Simulation summary

the gas-phase formation of SnH2(CH3)2 and BH2CH3 from SnH(CH3)3 and BH3 via ligand exchange was studied in CCSD(T)//ωB97X-D3(BJ) (remark: not checked against measurements; its basis overbinds saddles with such heavy atoms, so the barrier is probably too low), where its enthalpic barrier at 298 K from infinitely separated reactants along the singlet reaction path equals 26.3 kJ/mol. F + Al(CH3)2Cl → HF + Al(CH2)(CH3)Cl (abstraction, gas phase) was studied in ωB97M-V//ωB97X-D3(BJ) (remark: this method missed its lab check on activation energies; the saddle lies below the separated products), where its activation enthalpy at 298 K relative to the separated reactants on the doublet surface equals -180.4 kJ/mol. Within ωB97M-V//ωB97X-D3(BJ), the protonolysis channel of the gas-phase HfI4 + CH3C(O)OH reaction leading to Hf(CH3C(O)O)I3 + HI (remark: this method missed its lab check on activation energies) is found to have an enthalpic barrier at 298 K from infinitely separated reactants along the singlet reaction path of -5.9 kJ/mol. Within PW6B95-D3(BJ)//ωB97X-D3(BJ), the protonolysis channel of the gas-phase MoF5 + CH3CH(CH3)OH reaction leading to Mo(CH3CH(CH3)O)F4 + HF (remark: the same calculation in ωB97M-V missed its lab check on activation energies) is found to have an activation enthalpy at 298 K relative to the separated reactants on the doublet surface of -28.7 kJ/mol. Within r²SCAN-D4//ωB97X-D3(BJ), the gas-phase protolysis Nb(CH3O)Cl4 + CH3OH → Nb(CH3O)2Cl3 + HCl (remark: the same calculation in ωB97M-V missed its lab check on activation energies) is found to have an enthalpic barrier at 298 K from infinitely separated reactants along the singlet reaction path of -19.4 kJ/mol. Within r²SCAN-D4//ωB97X-D3(BJ), the gas-phase ligand exchange GeCl3CH2CH3 + Zn(C2H5)2 → GeCl2(CH2CH3)2 + Zn(C2H5)Cl (remark: not checked against measurements) is found to have an enthalpic barrier at 298 K from infinitely separated reactants along the singlet reaction path of 58.0 kJ/mol. Within r²SCAN-D4//ωB97X-D3(BJ), the protonolysis channel of the gas-phase RhF6 + HN(CH3)2 reaction leading to Rh(N(CH3)2)F5 + HF (remark: the same calculation in ωB97M-V missed its lab check on activation energies; spin-contaminated) is found to have an activation enthalpy at 298 K relative to the separated reactants on the doublet surface of -58.2 kJ/mol. the gas-phase formation of SnH3(CH3) and AlH2(CH3) from SnH2(CH3)2 and AlH3 via ligand exchange was studied in PBE0-D3(BJ)//ωB97X-D3(BJ) (remark: not checked against measurements), where its enthalpic barrier at 298 K from infinitely separated reactants along the singlet reaction path equals 20.1 kJ/mol. Within r²SCAN-D4//ωB97X-D3(BJ) (ωB97X-V for some structures), the gas-phase oxidative addition of HF to Ru(C6H6) to form RuH(C6H6)F (remark: the same calculation in ωB97M-V missed its lab check on activation energies) is found to have a ΔH‡(298 K) relative to separated reactants on the triplet surface of -6.9 kJ/mol. the gas-phase formation of Mo(CH3)3F3 and Al(CH3)2F from Mo(CH3)2F4 and Al(CH3)3 via ligand exchange was studied in r²SCAN-D4//ωB97X-D3(BJ) (remark: not checked against measurements; a lower saddle may exist), where its enthalpic barrier at 298 K from infinitely separated reactants along the singlet reaction path equals -38.6 kJ/mol. Within PBE0-D3(BJ)//ωB97X-D3(BJ), the gas-phase formation of SiH2(CH3)2 and CH4 from SiH(CH3)3 and H2 by protonolysis (remark: the same calculation in ωB97M-V missed its lab check on activation energies) is found to have an enthalpic barrier at 298 K from infinitely separated reactants along the singlet reaction path of 275.2 kJ/mol. Within PW6B95-D3(BJ)//ωB97X-D3(BJ), the protonolysis channel of the gas-phase ZrF4 + HN(CH3)2 reaction leading to Zr(N(CH3)2)F3 + HF (remark: the same calculation in ωB97M-V missed its lab check on activation energies; the saddle lies below the separated products) is found to have an enthalpic barrier at 298 K from infinitely separated reactants along the singlet reaction path of 75.1 kJ/mol.